## TaVMg2N4 (P2/m, No. 10)
GGA-PBEsol results
formation energy from the elements: -1.2 eV atom⁻¹

## InMgLiO3 (Imm2, No. 44)
MACE-MPA-0+D3(BJ) (machine-learned potential) results
Hill shear modulus: 78.72 GPa
modulus of elasticity (Hill average): 197.0 GPa
Poisson's ratio from the Hill-averaged bulk and shear moduli: 0.252
vL (polycrystal): 6.751 km s⁻¹
S-wave velocity of the polycrystalline material: 3.890 km s⁻¹
elastic-constant Debye temperature TD: 590.6 K